amorphous InGaZnO4 (cooled at 3 K/ps), O atom (bonded to 1 In and 2 Ga; 3.10 Å from the defect) at an O vacancy holding one H (charge +1; as H on metal; the missing O was bonded to 3 In and 1 Zn; nearest metals Zn at 2.0 Å, In at 2.0 Å, In at 2.7 Å, In at 3.1 Å and Ga at 3.3 Å) | r2SCAN (remark: such values missed their lab check; a learned potential made the glass) | oxygen-17 quadrupolar coupling C_Q: 4.26 MHz | η (EFG): 0.72